Calculated properties

α-quartz SiO2 (P3221), F on O's site next to P on Si's site, charge +1, spin 1/2, about C1 symmetry, nucleus: O with 1 P at 1.55 Å and 1 Si at 1.68 Å, 1.55 Å from the atom with the most spin by DFT-HSE06 (remark: this charge is never the stable one) → isotropic ¹⁷O hyperfine coupling a -38.3 MHz, axial ¹⁷O hyperfine coupling b (A∥ = a + 2b) -19.8 MHz, quadrupole coupling eQVzz/h of ¹⁷O -6.70 MHz, field-gradient asymmetry η 0.39, net spin on the atom (in its Voronoi cell) 0.104 electrons, net s spin on the atom (in its PAW sphere) 0.005 electrons
m-HfO₂, Nᵢ–Nᵢ complex, charge -1, spin 1/2, about Ci symmetry, nucleus: O with 4 Hf at 2.13 to 2.35 Å, 2.57 Å from the atom with the most spin, mean of 2 alike by PBEsol on HSE06 geometries → isotropic ¹⁷O hyperfine coupling a -0.96 MHz, axial ¹⁷O hyperfine coupling b (A∥ = a + 2b) -0.60 MHz, quadrupole coupling eQVzz/h of ¹⁷O 0.42 MHz, net spin on the atom (in its Voronoi cell) 0.003 electrons
alpha-Al₂O₃, Oᵢ–Oᵢ complex, charge +2, spin 1, about C1 symmetry, nucleus: O with 1 O at 1.38 Å and 2 Al at 1.84 to 1.85 Å, part of the defect, 2.07 Å from the atom with the most spin by DFT-HSE06 → isotropic ¹⁷O hyperfine coupling a -36.6 MHz, axial ¹⁷O hyperfine coupling b (A∥ = a + 2b) -19.0 MHz, quadrupole coupling eQVzz/h of ¹⁷O -15.9 MHz, field-gradient asymmetry η 0.15, net spin on the atom (in its Voronoi cell) 0.209 electrons, net s spin on the atom (in its PAW sphere) 0.010 electrons